At the unimolecular rate theory on ωB97M-V//PBE0-D3(BJ) level, gaseous CH3CHNC(CH3)NC(CH2)CH3 (p = 10 Pa, p(N$_2$) = 100 Pa) (remark: this method missed its lab check on main-group rates; faster routes may be missing) shows a decadic logarithm of the maximum total rate coefficient for single-step unimolecular decomposition in s⁻¹ at 100 °C of -26.0, a decadic logarithm of the maximum total rate coefficient for single-step unimolecular decomposition in s⁻¹ at 200 °C of -16.3, a decadic logarithm of the maximum total rate coefficient for single-step unimolecular decomposition in s⁻¹ at 300 °C of -9.9, a decadic logarithm of the maximum total rate coefficient for single-step unimolecular decomposition in s⁻¹ at 400 °C of -5.4 and a T at which k$_{uni}$,max = 0.01 s⁻¹ (upper bound, all one-step unimolecular decomposition channels) of 505 °C.
According to HSE06-D3//r2SCAN+rVV10, H$_2$O adsorbed on bare tetragonal SrTiO$_3$(001) with SrO termination (coverage 0.83 per nm², reacted: split into OH (on Sr) and H (on O), 1 O-H bond opened) (remark: the real surface's reconstruction is left out; other products may be lower) has a reactive adsorption energy from the gas (negative if exothermic) of -1.48 eV.
According to PBEsol ΔSCF on r2SCAN+rVV10 geometries, a C atom (in C3H9Si; bonded to 3 H and Si; one of 3 alike) of the adsorbed product of the step O-H* + SiMe3(NMe2) → O-SiMe3* + HNMe2 on Si(111)–OH (one Si–OH bond on each surface Si) (surface coverage 0.87 nm⁻²) (remark: its lab check passed, but had no case like this; an idealized termination; the product may have lower forms) has a C 1s BE (vs. E$_{vac}$ of the adsorbate-free surface, one-point calibration to experiment) of 288.55 eV.
According to r2SCAN+rVV10//rev-vdW-DF2, the reaction NbCl5* + SiI3* → NbCl4* + SiClI3* on Si-terminated NbSi2(10-12) (remark: this method puts whole depositions too far uphill) has a Δ$_r$E for separately adsorbed species of 0.69 eV.
At the LAK on r2SCAN geometries level, an O atom (bonded to 2 In and 2 Zn; 3.81 Å from the defect) at interstitial H (charge +1; as a hydroxyl; nearest metals Ga at 2.4 Å, In at 2.7 Å, In at 2.8 Å, Ga at 2.9 Å and Zn at 3.0 Å) in a-InGaZnO (In:Ga:Zn = 2:1:1) (remark: such values missed their lab check; a learned potential made the glass) shows a ¹⁷O quadrupolar coupling constant C_Q of -2.46 MHz.
According to PBE0-D3(BJ), gaseous AsCl2(NMe2) has a d$_{min}$(As-Cl), central atom to ligand of 2.178 Å, a r$_{max}$(As–Cl), central atom to ligand of 2.225 Å, a r(As-N) between the central atom and the ligand of 1.806 Å, an IAO partial charge of the central As atom of 0.85 e and a Bader charge of the central As atom of 1.42 e.
At the r2SCAN+rVV10 level, one NO molecule in organosilicate glass (SiCOH) with one methyl group to three Si (modelled as Si30C10O55H30) (at one cell's bottleneck, centred 1.8 Å from the nearest atom of the undisturbed glass, closest contact O to H 2.44 Å) (remark: the glass is a bond-switching model; the search can miss sites where the gas takes an electron or reacts; the top is approximate, as no saddle converged) shows a jump length across the barrier of 4.1 Å and a maximum net displacement of a glass atom in the jump over the barrier of 1.1 Å.
At the rev-vdW-DF2 with spin-orbit coupling level, the ML BN/ML Ga$_2$Se$_3$ vdW heterostructure (Ga$_2$Se$_3$ in the polar α-In$_2$Se$_3$ phase) (√7×√7 on √3×√3 cells, rotated by 11°, the polar layer strained to fit, as the polar layer's dipole switches from away from BN to toward it) (remark: not checked against measurements) shows a ΔVBO (BN VBM − polar-layer VBM) of -1.051 eV and an average ESP shift at BN sites relative to polar-layer sites of 1.016 V.
According to r2SCAN, an O atom (bonded to 2 In and 1 Ga; 3.12 Å from the defect) at an O vacancy (charge 0; the missing O was bonded to 3 In and 1 Ga; nearest metals Ga at 1.6 Å, In at 1.9 Å, In at 2.4 Å, In at 2.4 Å and Ga at 3.5 Å) in a-InGaZnO (In:Ga:Zn = 2:1:2) (remark: such values missed their lab check; a learned potential made the glass) has a ¹⁷O quadrupolar coupling constant C_Q of 5.85 MHz and a η (EFG) of 0.14.
At the r2SCAN level, N occupying the oxygen site in amorphous 3:2:1 In-Ga-Zn oxide (O site originally coordinated by two Ga at 1.86 and 1.95 Å and one In at 2.15 Å) (remark: a learned potential made the glass; not checked against measurements, and a related check on crystals missed; the RPA puts such levels lower in energy; one site in one model) shows a (+/-) charge transition level below the CBM of 0.44 eV.
At the HSE06 + Boltzmann transport with a constant relaxation time level, alpha-Zr (P63/mmc) (r2SCAN structure) (remark: the same calculation in r2SCAN missed its lab check on Hall coefficients for a constant mean free path) shows an ordinary Hall coefficient R$_0$ at 295 K in a weak field parallel to a (negative for electron-like carriers) of -2.00 ×10⁻¹⁰ m³/C, a weak-field ordinary Hall constant at 295 K for a c-axis field (positive if hole-like) of 1.68 ×10⁻¹⁰ m³/C and an ordinary Hall effect (OHE) coefficient averaged over orientations at 295 K (weak field, negative for electrons) of -0.776 ×10⁻¹⁰ m³/C.
At the PBE0-D3(BJ) level, the gas-phase reaction SiMe3(nPr) → SiMe3 + nPr shows a R(Si-C_LG) in the reactant, LG = leaving group of 1.882 Å, a total Wiberg-Mayer bond order to the dissociating ligand of 0.87, a reciprocal of the compliance constant of the bond that breaks of 276 N/m, a net Bader charge on the leaving group in the reactant of -0.71 e and a non-ZPE-corrected dissociation energy to fragments in their unrelaxed geometries of 406 kJ/mol.